DFT-LDA run on GaAlIn2Sc8 (Imm2, #44) finished: density of states within about 0.4 eV of the Fermi energy = 1.177 states/eV per atom
DFT (PBEsol) run on Nb2B3 (Imm2, #44) finished: density of states within about 0.2 eV of the Fermi energy = 0.489 states/eV per atom, Drude ħω_p (rms average over x, y and z) = 4.234 eV, product of resistivity and electron mean free path, averaged over directions = 10.77 10⁻¹⁶ Ω m²
HISS run on NiGe3Se2Te2 (Cm, #8) (remark: doubtful: it relaxed to a cell whose proportions differ from the given one's by over 8%) finished: theoretical band gap E_g = 0.30 eV
PET-OMat-S (machine-learned potential) run on La4Se3SCl4 (Pm), +2.4% biaxial strain in the (001) plane finished: strain energy = 8.361 meV/atom, ⟨σ_∥⟩ (tension positive) = 2.122 GPa